Calculated properties

| formula | symmetry | system | theory | remark | result |
|---|---|---|---|---|---|
| palladium at the Σ7 (321)[-111] symmetric tilt grain boundary in fcc copper | - | areal solute density 1/0.96 nm⁻² | r²SCAN | this method missed its lab check | segregation energy at the most stable site, relative to a substitutional site in bulk Cu (negative = favorable segregation) -0.31 eV |
| BP (F-43m) with Te on 6.25% of the P sites (2.7×10²¹ cm⁻³) | - | periodic array of neutral dopants, at the undoped r2SCAN lattice, no spin-orbit coupling | TASK on r2SCAN geometries | the same calculation in HSE06 missed its lab check | calculated change in the gap between the host-like VBM and CBM on doping -0.098 eV |
| hydroxylated α-cristobalite SiO2(101) with 4.9 single silanols per nm² | - | reaction O-W(NtBu)2(NMe2)* + OH → O-W(NtBu)2(OH)* + NMe2 (ligand's substitution by a radical; following O-H* + W(NtBu)2(NMe2)2 → O-W(NtBu)2(NMe2)* + HNMe2; the grafted W is bonded to one O of the surface), slab model with a 1.63 nm² lateral cell | ωB97M-V//r2SCAN+rVV10 | not checked against measurements; depends on whether the radical takes a hydrogen bond | transition state energy with respect to the isolated reactants -1.32 eV; backward barrier from the adsorbed products 0.28 eV |
| surface-bound CH2CH on aluminum-terminated NiAl(100) | - | - | rev-vdW-DF2 | - | net Bader charge of the adsorbate -2.13 e; adsorption-induced work function change at a coverage of one adsorbate per 1.0 nm² -0.17 eV; maximum harmonic vibrational wavenumber of the adsorbate 2931 cm-1 |
| zinc-blende AlSb | - | Fe_{i} center, defect conc. 1E20/cm3, q = +1, 3 unpaired e⁻, excl. free-carrier scattering | PBEsol (partly with r2SCAN force constants) + T-matrix and Boltzmann transport | the same calculation in r2SCAN missed its lab check on dopants that give free carriers; the defect's scattering is probably a little low; leaves out scattering by the defect's spin or reorientation; sensitive to a small gap between the defect's levels | mean defect-induced phonon scattering rate at 0.5 THz 0.12 ns⁻¹; mean defect-induced phonon scattering rate at 1 THz 5.0 ns⁻¹; mean defect-induced phonon scattering rate at 1.5 THz 63 ns⁻¹; mean defect-induced phonon scattering rate at 2 THz 40 ns⁻¹; mean defect-induced phonon scattering rate at 3 THz 21 ns⁻¹ |
| 4H-SiC | - | Mg_{Si}-H_{i} associate, Si_k site, net magnetic moment 1 μB when the charge is 0 and 0 μB when it is -1 | HSE | such values missed their lab check | emission FWHM at 0 K for electron capture in charge state 0 0.41 eV |
| gaseous Ru(CO)4(N2) | - | name: tetracarbonyl(dinitrogen)ruthenium | binary-encounter-Bethe (BEB) theory on G0W0 levels//ωB97X-D3(BJ) | not checked against measurements | electron-impact TICS at 70 eV 20.2 Å²; electron-impact TICS at 100 eV 20.5 Å²; electron-impact TICS at 200 eV 17.4 Å²; electron-impact TICS at 500 eV 10.8 Å²; electron-impact TICS at 1000 eV 6.69 Å² |
| amorphous phase of In-Ga-Zn-O with 1:3:2 cation stoichiometry | - | O atom (bonded to 2 Ga and 1 Zn; 3.69 Å from the defect) at an O vacancy (charge +2; the missing O was bonded to 1 In, 2 Ga and 1 Zn; nearest metals In at 2.0 Å, Ga at 2.3 Å, Zn at 2.4 Å, Ga at 2.4 Å and In at 2.7 Å) | LAK on r2SCAN geometries | such values missed their lab check; a learned potential made the glass; includes a lasting rearrangement of the glass | NQCC C_Q for ¹⁷O -4.50 MHz |
| m-HfO2 | - | Mg_{Hf}-Li_{i} associate, charge 0, spin 1/2, about C1 symmetry, nucleus: O with 1 Li at 2.18 Å, 2 Hf at 2.18 to 2.25 Å and 1 Mg at 2.26 Å, with the most spin | r2SCAN on HSE06 geometries | this charge is never the stable one | e²qQ/h for ¹⁷O -12.5 MHz; Voronoi spin population of the atom 0.711 electrons |
| the aqueous equilibrium [Hg(C3H3O4)(H2O)4]⁺ ⇌ [Hg(C3H3O4)(OH)(H2O)2] + H2O + H⁺ | - | ligand, in any protonation state: malonate | PBE0-D3(BJ)/SMD//B3LYP-D4 with 12 explicit outer waters | the same calculation in ωB97M-V/SMD missed its lab check; the method's mean absolute error on like measurements is 2.2 log units | dissociation constant (pKa, 25 °C) 1.8 |
| wurtzite GaN | P63mc | interstitial O, neutral | PBEsol (partly with r2SCAN force constants) + T-matrix | not checked against measurements; rough, as an atom is too loosely held to be harmonic | lowest phonon scattering resonance frequency (sharp or broad) from phase-shift analysis 2.8 THz |
| Ge(100)-p(2×2) (clean, buckled dimers) | - | band of the antisymmetric Si-C stretch of CH3 bonded to Si (mixed with the rock of CH3 bonded to Si; one mode per cell) at the reacting site after the step SiMe3(NMe2) → SiMe3* + NMe2*, computational cell 1.3 nm² in area | r2SCAN+rVV10 | not checked against measurements; the product may have lower forms | infrared intensity I_⊥ (per cell, field perpendicular to the surface plane) 0.1 km/mol |